At the DFT-PBEsol level, CsNaMnH₆ (F4̄3m) shows an average electron effective mass of 2.67 m_e. At the GW (G0W0 from LDA) level, rhombohedral perovskite potassium niobate shows a theoretical smallest direct gap of 4.513 eV. At the SevenNet-l3i5 (machine-learned potential) level, NaCl-type iron mononitride (remark: not the ground state) shows a ΔEf of 0.18 eV/atom. At the DFT-PBEsol level, RbPb2Cl5 (I4/mcm) (at 3 GPa) shows a lattice parameter along the a axis of 7.813 Å, a length of lattice vector c of 12.95 Å, a crystal density of 5.691 g cm⁻³, a mean nearest-neighbour (NN) spacing of 2.847 Å and a mean Rb-site bond distance (CN = 10) of 3.273 Å. In the lab, RbPb2Cl5 (monoclinic, P21/c) at ambient pressure shows a density of 5.041 g/cm³. According to PET-OMAD-S (machine-learned potential), MgAg3 (Cmmm) has a min. optical phonon freq. at Γ (imag. as negative) of 58.41 cm-1. According to HSE06@PBE, GeSi11 (C2) (+1.5% shear strain between [100] and [010]) has a theoretical smallest direct gap of 1.140 eV. At the MACE-MPA-0 (machine-learned potential) level, Ni₄Co₄CN (P4/mmm) shows a compression modulus of 210 GPa. At the WC level, a two-dimensional (2D) nanosheet of MoSe₂ (molybdenum diselenide) shows a theoretical band gap Eg of 1.45 eV. According to DFT (LDA), ZrNb2N3 (Immm) (+2% biaxial strain in the (001) plane, other dimensions held) has a mean density of states in a window of roughly ±0.2 eV centred on EF of 0.367 states/eV per atom. According to DFT-PBEsol, HfTiSi₄ (Amm2) (remark: doubtful: it includes the strain energy of another functional's geometry) has a ΔEf of -0.67 eV/atom. According to DFT (r2SCAN), β-zinc pyrophosphate (C2/m) (at a pressure of 3 GPa) has an average electron effective mass of 0.44 m_e. According to LAK, Mn2HfTiO6 (R3) (remark: doubtful: it includes the strain energy of another functional's geometry) has a ΔEf of -2.98 eV/atom.